- Fe₂GeO₄ (iron orthogermanate) (I4₁/a), 300 K: r2SCAN+U phonon frequency below which 50% of the heat is carried for a grain size of 100 nm 113 cm⁻¹, phonon frequency below which 90% of the heat is carried for a grain size of 100 nm 238 cm⁻¹
- MnCr₂Se₄ (C2/m), 300 K: r²SCAN phonon frequency below which 50% of the heat is carried for a grain size of 100 nm 76 cm⁻¹, phonon frequency below which 90% of the heat is carried for a grain size of 100 nm 145 cm⁻¹